First-principles data

- wurtzite-structure Ga$_{0.75}$Sc$_{0.25}$N with 2.08% of its cation sites occupied by Lu, zero stress, single Ga$_{35}$Sc$_{12}$LuN$_{48}$ SQS, homogeneous polarization switching via the nonpolar h-BN-like phase: r2SCAN (remark: not checked against measurements) energy barrier for polarization reversal 267.0 meV per formula unit, end-point energy difference of the switching path (final minus initial) at fixed dopant arrangement 3.9 meV per formula unit, ferroelectric polarization P$_{s}$ along c, half of the total reversal 2P_s 120.0 μC/cm2
- WSe2 (space group P63/mmc), cleavage on the (0001) plane, 2H polytype, cut between atomic planes 3.25 Å apart, with Se outermost on both sides: rev-vdW-DF2 on rescaled r²SCAN+rVV10 geometries (remark: not checked against measurements) relaxed W$_{sep}$ (1×1 cell, total for the two surfaces) 0.366 J m⁻², unrelaxed work of separation (both surfaces combined) 0.366 J m⁻², σ$_{max}$ in rigid decohesion (estimated at the r2SCAN+rVV10 peak-traction opening) 1.75 GPa
- adlayer of TiCp on Al-terminated γ-TiAl(110), 1.37 nm² of surface per periodic cell: rev-vdW-DF2 (remark: not checked against measurements) average formation energy per adsorbate at a coverage of 0.7 nm⁻², relative to bulk Ti and gas-phase CH$_{4}$ and H$_{2}$ 3.79 eV, average formation energy per adsorbate at a coverage of 2.2 nm⁻², relative to bulk Ti and gas-phase CH$_{4}$ and H$_{2}$ 3.75 eV, average formation energy per adsorbate at a coverage of 2.9 nm⁻², relative to bulk Ti and gas-phase CH$_{4}$ and H$_{2}$ 3.72 eV, average formation energy per adsorbate at a coverage of 3.7 nm⁻², relative to bulk Ti and gas-phase CH$_{4}$ and H$_{2}$ 4.12 eV, average formation energy per adsorbate at a coverage of 4.4 nm⁻², relative to bulk Ti and gas-phase CH$_{4}$ and H$_{2}$ 4.46 eV
- uncharged 180° domain wall in an NbOI2-type monolayer of NbOI2, started between two pairs of chains, two walls per 2 cells: r²SCAN+rVV10 (remark: not checked against measurements; the wall may be at a saddle, and functionals differ widely) domain wall formation energy (< 0 when stripe domains are lower in energy) 0.03 meV/Å, peak polar displacement between the walls normalised to that of the uniformly polarised layer 0.98
- Ge-doped InGaZnO$_{4}$ (R3m, 25% of In sites substituted, 3.1×10²¹ cm⁻³), layered Ga/Zn ordering, periodically repeated neutral impurities, r2SCAN lattice of the pure host crystal, spin-orbit coupling not included: HSE06 on r²SCAN geometries (remark: this method missed its lab check) computed change in E$_{g}$ with doping (host-like valence edge to host-like conduction edge) -0.645 eV
- rutile TiO$_{2}$, Ag on the Ti site, net magnetization 1 μB (q = 0), 0 μB (q = -1), metastable geometry for q = 0: HISS (remark: the spin is unsure; depends on the cell's size; this method missed its lab check) (0/1-) charge transition level above the VBM 1.07 eV, (0/1-) charge transition level below the CBM 3.08 eV
- surface reaction Al(CH$_{3}$CH(CH$_{2}$)CH$_{3}$)(Cp)(ads) → Al(Cp)(ads) + CH$_{3}$CH(CH$_{2}$)CH$_{3}$(ads) on Al$_{3}$Sc(111) with Al/Sc termination: harmonic transition-state theory on rev-vdW-DF2 (remark: this method missed its lab check on barriers) log10 k$_{fwd}$ (s⁻¹) at 200 °C 5.5, log10 k$_{fwd}$ (s⁻¹) at 300 °C 6.7, log10 k$_{fwd}$ (s⁻¹) at 400 °C 7.6, log10 k$_{b}$ (s⁻¹ per site, unit coverages) at 300 °C 6.2
- In-Ga-Zn oxide (amorphous, 1:3:2 metal atomic ratio), Ga atom (neighbours O at 1.79, 1.82 and 1.86 Å; nearest metal Ga at 2.72 Å; 1.69 Å from the defect) at an O vacancy holding one H (charge 0; as H on metal; the missing O was bonded to 3 Ga; nearest metals Ga at 1.7 Å, Ga at 2.0 Å, Ga at 2.1 Å, Ga at 3.4 Å and Ga at 3.6 Å): HSE06 on r²SCAN geometries (remark: not checked against measurements; a learned potential made the glass; this method's Ga and In couplings were 30 to 70% too small in two measured radicals; the isotropic part lacks core polarization; this form is never the stable one in HSE06) Ga-69 isotropic HFCC 792 MHz, principal value of A(⁶⁹Ga) with the smallest magnitude 740 MHz, intermediate-magnitude ⁶⁹Ga A-tensor principal component 743 MHz, largest-magnitude principal value of the ⁶⁹Ga hyperfine tensor 893 MHz
- native-oxide Si-H bond rupture by HF in aqueous media (Si(OSiH$_{3}$)$_{2}$(SiH$_{3}$)-H cluster model of the oxide on silicon), 3 additional explicit water molecules, 1 M etchant, associative mechanism: ωB97M-V/C-PCM//B3LYP-D4 (remark: this method missed its lab check) largest free energy barrier at 25 °C measured from the reactants or any preceding minimum 85.1 kJ/mol, log10 of the per-bond transition state theory rate in s⁻¹ at 25 °C in 1 M etchant -2.1
- In-Ga-Zn oxide (amorphous, 1:2:1 metal atomic ratio), O atom (bonded to 1 Ga and 2 Zn; 2.99 Å from the defect) at interstitial H (charge -1; as a hydroxyl; nearest metals Ga at 2.5 Å, Ga at 2.6 Å, Ga at 2.9 Å, Ga at 3.0 Å and Zn at 3.2 Å): r2SCAN (remark: not checked against measurements; a learned potential made the glass; metals trap two of the electrons, and in HSE06 such forms are almost never as stable as charge +1; without the cell's charged background, about 0.2 eV higher per unit of positive charge; with the core hole its sign may differ) initial-state O 1s binding energy relative to the average for oxygen in the defect-free film -0.10 eV, O 1s binding energy shift in the initial-state approximation, relative to the same atom without the defect 0.02 eV
- an isolated pair of neutral Fe and Br atoms, lowest electronic state found, positive if the Br end is positive: scalar-relativistic r²SCAN dipole moment function μ(R) at R = 2 Å -3.29 D
- TiN (space group Fm-3m), free-standing (110) slab, 1.2 nm thick,, thickness 8 ML, temperature 300 K, current direction [001]: r2SCAN (remark: not checked against measurements) width-normalised Sharvin conductance G$_{Sh}$/W 15.4 G₀/nm, Sharvin conductance per unit cross section G$_{Sh}$/A 0.998 ×10¹⁵ S/m², ballistic conductance per unit area relative to bulk 0.887, conductivity normalised by its bulk value at the same constant τ 0.653
- MgO, C on the O site, charge +2, spin 1, about C2v symmetry, nucleus: Mg with 6 O at 2.02 to 2.38 Å, 3.18 Å from the atom with the most spin, mean of 2 alike: DD-PBE0 on HSE06 geometries (remark: this charge is never the stable one; the isotropic part lacks core polarization) ²⁵Mg Fermi contact term a$_{iso}$ -0.72 MHz, b(²⁵Mg) = (A∥ − a)/2 -0.20 MHz
- amorphous InGaZnO4, O atom (neighbours Ga at 1.82 Å (which has 4 O), Zn at 1.91 Å (4 O), Zn at 2.01 Å (4 O); 3.04 Å from the defect) at an O vacancy holding one H (charge +1; as H on metal; the missing O was bonded to 1 Ga and 3 Zn; nearest metals Zn at 1.8 Å, Zn at 1.9 Å, Zn at 2.6 Å, Ga at 3.0 Å and In at 3.4 Å): LAK on r²SCAN geometries (remark: such values missed their lab check; a learned potential made the glass) ¹⁷O quadrupole coupling constant (C_Q) 4.50 MHz, EFG asymmetry parameter η 0.80
- gas-phase reaction CoCp(CO)(PH3) → CoCp(PH3) + CO: ωB97M-V//PBE0-D3(BJ) (remark: this method missed its lab check; unsure, as CCSD(T) disagrees) reaction enthalpy for bond cleavage at 298 K 104.6 kJ/mol, reaction Gibbs free energy at 298 K and 1 bar 53 kJ/mol, reaction Gibbs free energy at 500 K and 1 bar 18 kJ/mol, reaction Gibbs free energy at 700 K and 1 bar -17 kJ/mol
- reaction Cu(dmap)2* + O* → Cu(CH3N(CH3)CH2C(CH3)O)(dmap)* + OH* on Cu(111), dmap: 1-dimethylamino-2-propoxide: harmonic transition-state theory on rev-vdW-DF2 (remark: this method missed its lab check on barriers) log10 of the forward reaction rate per site in s⁻¹ at unit coverages and 200 °C 6.2, log10 of the forward reaction rate per site in s⁻¹ at unit coverages and 300 °C 7.5, log10 of the forward reaction rate per site in s⁻¹ at unit coverages and 400 °C 8.4, log10 k$_{b}$ (s⁻¹ per site, unit coverages) at 300 °C 1.8